DFT results

| formula | space group | case | functional | result |
|---|---|---|---|---|
| Cs2GeSe4 | C2/m | p-type conduction | r2SCAN + spin-orbit coupling | thermopower at 900 K for a doping level of 1e+18 cm⁻³ 668 uV/K; thermopower at 900 K for a doping level of 1e+19 cm⁻³ 470 uV/K; thermopower at 900 K for a doping level of 1e+20 cm⁻³ 272 uV/K; thermopower at 900 K for a doping level of 1e+21 cm⁻³ 80 uV/K |
| potassium pentavanadate | P31m | n-type carriers | r2SCAN + spin-orbit coupling | thermopower at 300 K for a doping level of 1e+18 cm⁻³ -694 uV/K; thermopower at 300 K for a doping level of 1e+19 cm⁻³ -496 uV/K; thermopower at 300 K for a doping level of 1e+20 cm⁻³ -300 uV/K; thermopower at 300 K for a doping level of 1e+21 cm⁻³ -116 uV/K |